Simulation summary

Compound  System  Functional  Remark  Result
O vacancy near the interface of SiO2 deposited on the polar faces of Al0.25Ga0.75N  1.4 Å into the amorphous SiO2 from interface 2, the N face, (000-1), of Al0.25Ga0.75N against SiO2, at a site bonded to 2 Si  TASK  one site in one model; a metastable level in HSE06; the same calculation in HSE06 missed its lab check  +1/0 CTL relative to the Al0.25Ga0.75N VBM 1.02 eV
V_N near the Al2O3/Al0.25Ga0.75N(0001) interface  4.0 Å into the Al0.25Ga0.75N from interface 1, the Ga face, (0001), of Al0.25Ga0.75N against Al2O3  HISS  one site in one model; a metastable level in HSE06; the same calculation in HSE06 missed its lab check  +3/+2 CTL relative to the Al0.25Ga0.75N VBM 1.04 eV; +2/+1 CTL relative to the Al0.25Ga0.75N VBM 1.05 eV
V_Ga near the interface of Si3N4 on the polar faces of Al0.25Ga0.75N  5.8 Å into the Al0.25Ga0.75N from interface 1, the metal face, (0001), of Al0.25Ga0.75N against Si3N4, at a site bonded to 4 N  TASK  one site in one model; the same calculation in HSE06 missed its lab check  0/-1 CTL relative to the Al0.25Ga0.75N VBM 0.98 eV; -1/-2 CTL relative to the Al0.25Ga0.75N VBM 1.55 eV; -2/-3 CTL relative to the Al0.25Ga0.75N VBM 1.95 eV